Simulation summary

We ran LAK on r²SCAN geometries on a Zn atom (bonded to 3 O; to 4 O without the defect; 2.50 Å from the defect) at an O vacancy holding one H (charge +1; as H on metal; the missing O was bonded to 1 In and 3 Zn; nearest metals Zn at 1.8 Å, In at 2.1 Å, Zn at 2.3 Å, Zn at 2.5 Å and Zn at 3.6 Å) in In-Ga-Zn oxide (amorphous, 1:1:2 metal atomic ratio) (remark: such values missed their lab check; a learned potential made the glass) and found that its ⁶⁷Zn quadrupole coupling C_Q (eQV_zz/h) is 49.0 MHz.
We ran DFT (r2SCAN) on a Zn atom (bonded to 4 O; 3.42 Å from the defect) at an O vacancy (charge +2; the missing O was bonded to 4 Zn; nearest metals Zn at 2.2 Å, Zn at 2.6 Å, Zn at 3.0 Å, Ga at 3.1 Å and Zn at 3.2 Å) in amorphous gallium-zinc oxide (1:2 Ga:Zn) (remark: such values missed their lab check; a learned potential made the glass) and found that its ⁶⁷Zn quadrupole coupling C_Q (eQV_zz/h) is 17.9 MHz and its asymmetry parameter η of the electric field gradient tensor is 0.56.